DFT results

According to r2SCAN+rVV10, CdSb7As in Cm has an energy of formation of 0.00 eV/atom.
At the r²SCAN level, RhCa2H6 in P4/mmm shows a phonon-limited resistivity at 77 K by Ziman's formula in r2SCAN of 0.40 μΩ cm, a rise of the phonon-limited resistivity with temperature at 300 K of 0.658 % per K, a plasma energy in r2SCAN of 3.45 eV and a resistivity at 300 K of a square wire 8 nm wide in r2SCAN of 4.0 μΩ cm.
At the r²SCAN level, SnCa in Cmcm shows a bulk modulus of 42 GPa.
According to r2SCAN+rVV10, InTlAc2La4 in I4/mmm has a density of 8.19 g/cm³, an energy above competing phases of 45 meV/atom, a cohesive energy of 4.01 eV/atom and a states at Fermi level of 1.57 per eV per atom.
According to rev-vdW-DF2, K4H3(OH) in Amm2 has a volume of 19.7 Å³/atom.
According to DD-r2SCANH with spin-orbit coupling, Sn2ScCsO6 in C2/m has a calculated band gap of 5.89 eV.
According to G0W0@r2SCAN (with r2SCAN's spin-orbit coupling added), AuBiO2 in Cmcm has a calculated least direct gap by G0W0 with spin-orbit coupling of 1.70 eV and a calculated excess of the least direct gap over the band gap by G0W0 with spin-orbit coupling of 0.72 eV.
According to r²SCAN, D022 TaNi3 in I4/mmm has a resistivity at 300 K of a square wire 8 nm wide in r2SCAN of 19.6 μΩ cm.
According to r²SCAN, Ba3Ni4P4H2 in P4mm has a root-mean-square Fermi velocity of 4.48 10⁵ m/s and a ratio of the middle to the lowest plasma frequency of 15.7.
At the r²SCAN level, B2 IrSc shows a phonon-limited resistivity at 300 K along the best direction in r2SCAN of 3.08 μΩ cm, a ratio of the highest to the lowest resistivity by direction in r2SCAN of 1, a phonon-limited resistivity at 77 K by Ziman's formula in r2SCAN of 0.49 μΩ cm, a rise of the phonon-limited resistivity with temperature at 300 K in r2SCAN of 0.37 % per K, a Drude lifetime of the electrons at 300 K in r2SCAN of 126.5 fs and a plasma energy in r2SCAN of 3.55 eV.
At the r2SCAN+rVV10 level, MgZrN2 in I41/amd shows a volume of 11.4 Å³/atom.
At the PBEsol level, Zr2NSe in P63/mmc shows a resistivity at 300 K of a square wire 8 nm wide of 30.0 μΩ cm.
According to r²SCAN, Nb3Ag2TeS6 in Amm2 has a volume of 19.8 Å³/atom.
According to HSE06, TlKTe3 in C2/c has a calculated least direct gap of 1.31 eV.
According to HSE06, Zn4Si2O7(OH)2·H2O in Imm2 has a calculated band gap of 5.23 eV.
According to r²SCAN, PdRhZr4 in I422 has an energy of formation of -0.53 eV/atom.
At the PBEsol level, RbRhAs in P4/nmm shows a phonon-limited resistivity at 300 K of 36.3 μΩ cm.
At the r2SCAN+rVV10 level, SnSO4 in Pnma shows a calculated least direct gap of 4.61 eV.
According to vdW-DF-cx, Ta3KS6 in P-62m has a density of 5.52 g/cm³, an energy above competing phases of -47 meV/atom and a states at Fermi level of 0.46 per eV per atom.
According to r2SCAN with spin-orbit coupling, GaSiS in R-3m has a spin splitting at the valence edge in r2SCAN of 0.000 meV, a Rashba coefficient of the valence edge in r2SCAN of 0.00 eV Å, a spin splitting at the conduction edge in r2SCAN of 0.000 meV, a Rashba coefficient of the conduction edge in r2SCAN of 0.00 eV Å and a valley splitting of the valence edge in r2SCAN of 0.000 meV.
At the vdW-DF3-opt2 level, LiWN2 in P63/mmc shows an energy of formation of -0.75 eV/atom.
According to r²SCAN, Sn2Cu2ThSr in P-3m1 has a density of 7.48 g/cm³, an energy above competing phases of 0 meV/atom, a cohesive energy of 4.21 eV/atom and a states at Fermi level of 0.28 per eV per atom.
At the HSE06 level, antifluorite Li2S in Fm-3m shows a calculated least direct gap of 5.40 eV.
At the HSE06 level, CuSb5S8 in P-1 shows a calculated least direct gap of 1.75 eV and a calculated band gap with spin-orbit coupling of 1.47 eV.